First-principles data

- monoclinic In4AlAs5 (Cm, monoclinic), neutral vacant arsenic site (site 3 of 5), 30-atom supercell: mBJ (remark: doubtful) net spin moment of the cell 0.000 μB, largest spin moment on one atom 0.000 μB